First-principles data

beta-Si3N4 [P63/m], Nb on Si's site, charge +1, no free-carrier scattering, 1e20 defects/cm³ by PBEsol (partly with r²SCAN force constants) + T-matrix and Boltzmann transport (remark: the same calculation in r2SCAN missed its lab check on dopants that give free carriers; the defect's scattering is probably a little low; may not be converged in the phonon mesh; this method makes the pure crystal's conductivity far too high) -> in-plane (⊥ c) lattice thermal conductivity at room temperature 49.5 W/mK, phonon thermal conductivity parallel to the c-axis at room temperature 93.2 W/mK
monoclinic HfO2 [P2_1/c, #14], N_{O}, 3-fold O site, q = -1, 1e20 cm⁻³ defects, no phonon-carrier scattering, a < b < c setting by PBEsol (partly with r²SCAN force constants) + T-matrix and Boltzmann transport (remark: the same calculation in r2SCAN missed its lab check on dopants that give free carriers; the defect's scattering is probably a little low; the host's anharmonic force constants fit less well than usual) -> lattice thermal conductivity κ_lat in the [100] direction at room temperature 12.7 W/mK, lattice contribution to the thermal conductivity along [010] at room temperature 14.6 W/mK, lattice thermal conductivity κL along c* at room temperature 11.0 W/mK
4H-SiC [P6_3mc, #186], Mo_{C}, 4H, C h-site, q = 0, off-site relaxed Mo, akin to an interstitial plus adjacent vacancy, n_def = 1 × 10^20 cm^-3 by HSE06 (partly with r²SCAN force constants) + T-matrix and Boltzmann transport (remark: the same calculation in r2SCAN missed its lab check; from a small supercell, whose images affect the defect strongly) -> in-plane (⊥ c) lattice thermal conductivity at room temperature 150 W/mK, phonon thermal conductivity parallel to the c-axis at room temperature 136 W/mK
c-BN, P_{B}, neutral charge state, defect density 1×10²⁰ cm⁻³ by r²SCAN + T-matrix and Boltzmann transport (remark: this method missed its lab check) -> lattice thermal conductivity κL at room temperature in the mass-only approximation for defect scattering 488 W/mK, lattice thermal conductivity at room temperature with defect scattering from force-constant changes only 435 W/mK